Simulation summary

Within r2SCAN on r2SCAN+rVV10 geometries, a surface Hf atom (bonded to 6 O, and to 2 F of the adsorbate; 1.6 Å below the adsorbate-free surface's top heavy atom) beside reacted F2 (split into 2 × F (on Hf)) on (1̄11) face of monoclinic-phase HfO₂ hydroxylated to 2.3 terminal and 2.3 bridging OH nm⁻² with 2.3 coadsorbed H₂O nm⁻² (coverage 0.76 per nm²) (remark: other products may be lower) is found to have a Q_Bader of Hf (ground state) of 2.69 e and a Bader atomic charge q(Hf) in the core-hole final state, hole charge counted of 2.86 e.
Within RPBE on r2SCAN geometries, the recoil ejection of MoCl from the surface of (100) surface of molybdenum, initially bare, with 5.1 chlorine atoms added per square nanometer (kick along the outward normal to the group MoCl as a whole with ligands that it shared with its neighbours, which has 9 Mo-Mo and 1 Cl-Mo bonds to the surface and whose Mo lies 2.12 Å below the highest atom, 0.79 nm² cell at 0 K) (remark: the same calculation in r2SCAN missed its lab check on differences between elements' cohesive energies) is found to have a neutral MoCl removal energy at frozen geometry of 6.84 eV.
A rhenium substitutional on gallium (Re_Ga) in GaN (charge +4, atom: N with 1 Re at 1.83 Å and 3 Ga at 2.14 Å, 1.8 Å from the defect) was studied in HSE06 ΔSCF on r2SCAN geometries (remark: such values missed their lab check; less sure, as charge may have moved towards the hole), where its N 1s core-level shift relative to the perfect crystal equals 3.04 eV.
wurtzite CdSe (P6₃mc) containing 1.1×10²¹ cm⁻³ of Cl on the Se site (6.25% substitution) (periodic array of neutral dopants, at the undoped r2SCAN+rVV10 lattice, no spin-orbit coupling) was studied in LAK on r2SCAN geometries (remark: the same calculation in HSE06 missed its lab check), where its c-axis optical effective mass of the undoped host at the same electron density in the rigid-band approximation equals 0.451 m_e and its optical effective mass perpendicular to the c axis (undoped host, rigid bands, same electron concentration) equals 0.482 m_e.
Within rev-vdW-DF2, the band of the bend of OH bonded to three Al (mixed with the antisymmetric Al-O stretch of OH bonded to three Al; the lower in wavenumber of 2 such; 7 modes per cell) on hydroxylated α-Al2O3(0001), with 5.1 terminal OH and 5.1 bridging OH per nm² (1.4 nm² cell) (remark: not checked against measurements) is found to have an infrared intensity per cell for polarization perpendicular to the surface of 4.1 km/mol.
Within DFT-LDA, NbOI₂-type NbOFCl monolayer, Cl/F bridge-ordered, metals dimerized across Cl (in a form with no polar shift, on its own relaxed lattice) (remark: not checked against measurements; it has no polar well) is found to have a relative energy vs. the polar state of 0.08 meV per 8-atom cell.
H interstitial in amorphous Ga-Zn-O (Ga:Zn = 5:1) (174-atom sample no. 6) was studied in DD-PBE0 + transition-state theory with r2SCAN prefactors (remark: a learned potential made the glass; the activation energy is too high, to judge by measurements), where its log10 D_eff [cm²/s] (T = 100 °C, EF = CBM, trapping at q = -1) equals -30.1, its log10 D_eff [cm²/s] (T = 200 °C, EF = CBM, trapping at q = -1) equals -24.0, its log10 D_eff [cm²/s] (T = 300 °C, EF = CBM, trapping at q = -1) equals -19.9 and its log10 D_eff [cm²/s] (T = 400 °C, EF = CBM, trapping at q = -1) equals -17.0.
Within r2SCAN+rVV10, a free-standing α-PbO₂-type (Pbcn) GeO₂(110) slab with 2 cation layers (indexed on a 4.3 × 5.3 × 4.8 Å cell, bare) (remark: this method missed its lab check) is found to have a relative change in interlayer spacing from the bulk value for cation layers 1 and 2 (layer 1 at the surface, mean of the two faces) of -2.2 %.
Within r²SCAN, Mg on Si's site next to interstitial Li in α-quartz SiO2 (P3221) (net spin 1 μB at charge +2 and 2 μB at charge +1, in a metastable form at charge +1) (remark: it has rearranged away from the named sites; the same atoms are lower as another defect; a lower electronic state was found; one vibration describes it poorly; one charge would lose its carrier to a band; from an extrapolated curve; such barriers missed their lab check, and real ones can be far lower) is found to have a classical electron-capture energy barrier from the crossing of the configuration-coordinate curves, initial charge +2 of 0.71 eV, a ΔEb for e⁻ capture (Marcus), initial charge state +2 of 0.68 eV and a Marcus barrier for valence-band hole capture by the +1 charge state of 1.02 eV.
the post-reactive complex for HfHCl₃ + SiH₄ → HfH₂Cl₂ + SiH₃Cl (ligand exchange, gas phase) (singlet) was studied in PW6B95-D3(BJ)//ωB97X-D3(BJ) (remark: not checked against measurements), where its enthalpy change from the free reactants at 298 K equals 92.2 kJ mol⁻¹.
Within ωB97M-V with measured sublimation enthalpies and rev-vdW-DF2's formation energy of the solid, the reaction Ti(CH3)2Cp2(g) + SiH3N(CH3)2(g) → TiSi(s) + 16/7 CpH(g) + HN(CH3)2(g) + H2(g) + 4/7 CH4(g) (remark: this method missed its lab check) is found to have a heat of reaction at 298 K (ΔH) of 0.33 eV.
the gas-phase dissociative electron attachment e⁻ + Ge(Me-amd)2 → Ge(Me-amd) + Me-amd⁻ (Me-amd: N,N'-dimethylacetamidinato) was studied in PBE0-D3(BJ)//ωB97X-D3(BJ) (remark: not checked against measurements), where its reaction threshold energy from thermochemistry at 0 K equals 1.36 eV.